Calculated properties

At the DFT-PBEsol level, an indium substitutional on platinum ($\mathrm{In_{Pt}}$) (next to 2 S and 4 Se) in Pt$_{2}$SSe$_{3}$ (Pm) (doped with 12.5% indium) shows a density of states within about 0.4 eV of the Fermi energy of 0.248 states/eV per atom.
According to DFT-PBEsol, KLaNb2O6 (P4/mmm) has a density of states within about 0.4 eV of the Fermi energy of 0.297 states/eV per atom.